r²SCAN gives Mo3N4 [P63/m] a density of 6.81 g/cm^3, an E_hull (compound itself excluded from the hull) of 148 meV/atom, a cohesive energy Ec of 5.56 eV per atom and a DOS at the Fermi level of 0.32 per eV per atom.
r²SCAN+DMFT on the frontier bands at 600 K predicts that orthorhombic GdTiO3 (bands: r2scan, kelvin: 600) has a single-axis instantaneous local moment (frontier-band DMFT) of 1 μ_B.